DFT results

According to r2SCAN meta-GGA, a neutral Al-site vacancy (VAl) in ordered In₀.₆Al₀.₄As₀.₂Sb₀.₈ (space group C2) (supercell of 30 atoms) has a mean outward relaxation of the nearest neighbours around the defect of -0.276 Å and a maximum atomic displacement in the host lattice of 0.380 Å.

At the MS-PBEl level, C38-type manganese aluminum germanide shows a density of states within about 0.4 eV of the Fermi energy of 0.306 states/eV per atom, a degree of spin polarisation around EF of 19.47 % and a largest local magnetic moment (spin contribution) of 2.213 μB. Experiment gives it an ordered moment of 1.7 μB (Cu2Sb type, for Mn, M(I) site).

According to HSE12s, a (100) film of Ca₂CuFeO₃S (thickness ~8 Å, Co replacing the outermost Fe atoms) has a net magnetic moment μ of 0.6 Bohr magnetons per atom.

At the DFT (PBEsol) level, the (101) face of Y₂ScCu₃ (space group P4/mmm) (t_film = 6.4 Å) shows a surface energy of 1.5 J m⁻².

At the r2SCAN meta-GGA level, RuSn₄ (space group Ccce) shows a calculated bandgap energy of 0.0 eV.

At the MACE-MPA-0 (machine-learned potential) level, Cd substituting for Rh in CsCl-type RhIn (space group Pm-3m) (1 in 16) shows a substitutional energy of 1.8 eV.

At the N12 level, CuCo2O4 (space group Fd-3m) shows a density of states within about 0.4 eV of the Fermi energy of 0.772 states/eV per atom, a degree of spin polarisation around EF of -29.90 % and a largest local magnetic moment (spin contribution) of 0.279 μB.

According to r2SCAN meta-GGA, a W-for-Zr substitution (WZr) in ZrPd₇As₂ (space group I4/mmm) (1 out of 5) has a density of states within about 0.4 eV of the Fermi energy of 0.490 states/eV per atom.

At the optPBE-vdW level, Ti3Sn (space group I4/mmm) shows a density of states within about 0.2 eV of the Fermi energy of 1.176 states/eV per atom and an avg. Fermi velocity vF of 2.190 10⁵ m/s.

At the SG4 level, a Ni-for-In substitution (NiIn) in Nb₃In (space group Pm-3n) (1 out of 8) shows a density of states within about 0.4 eV of the Fermi energy of 1.298 states/eV per atom.

According to r2SCAN meta-GGA, the (110) face of ZrSi2-type hafnium digermanide (t_film = 7.3 Å) has a surface energy of 1.6 J m⁻².

At the SevenNet-l3i5 (machine-learned potential) level, an Ag-for-Cu substitution (AgCu) (site 2 of 4) in Cu₁₀Sn₃ (space group P6₃/m) (1 out of 20) shows a substitutional energy of 0.3 eV.

According to r2SCAN meta-GGA, the (010) face of ordered InCl₀.₆I₀.₄ (space group C2/m) (t_film = 4.8 Å) has an ionisation energy of 5.5 eV.

At the revTPSS level, K₂HfH₆ (space group P-62m) shows a CBM effective mass of 1.66 mₑ.

According to rev-vdW-DF2, Pt₂GaSi (space group P2₁/m) has a density of states within about 0.4 eV of the Fermi energy of 0.237 states/eV per atom.

According to r2SCAN meta-GGA, the (10-10) face of NiAs-type palladium monotelluride (t_film = 14.4 Å) has a surface energy of 0.5 J m⁻².